1. TaVMoGa4 (I-4m2): r2SCAN+SOC ΔH_f -0.2 eV/atom
2. PtCuAl6 (P4/mmm, #123): PET-OMat-S (machine-learned potential) ΔH_f -0.3 eV/atom
3. Pb2AlTaO6 (Fm-3m, #225): SevenNet-0+D3(BJ) (machine-learned potential) ΔH_f -2.3 eV/atom
4. Zn7S5SeTe (R3m, #160): LDA (remark: doubtful: it includes the strain energy of another functional's geometry) ΔH_f -0.7 eV/atom
5. NaGeBiTe3 (P3m1): optB88-vdW (remark: doubtful: it includes the strain energy of another functional's geometry) ΔH_f -0.4 eV/atom
6. ZnCu7 (Fm-3m, #225): OFR2 ΔH_f 0.0 eV/atom
7. La4Au3Cu (Pmm2, #25): PBEsol ΔH_f -0.6 eV/atom
8. Na3Cu3P2S8 (P1, #1): PBEsol ΔH_f -0.6 eV/atom
9. In3Ga3Sb5As (Pm, #6): mBEEF (remark: doubtful: it includes the strain energy of another functional's geometry) ΔH_f -0.1 eV/atom
10. Sc4TiTe3 (Pm-3m, #221): HSE06 (remark: doubtful: it includes the strain energy of another functional's geometry) ΔH_f -0.6 eV/atom
11. C22H25Br2NO2S2Si (P-1, #2): PBEsol (remark: doubtful: it includes the strain energy of another functional's geometry) ΔH_f -0.1 eV/atom
12. In4SeS2 (R-3m, #166): HSE06 (remark: doubtful: it includes the strain energy of another functional's geometry) ΔH_f -0.4 eV/atom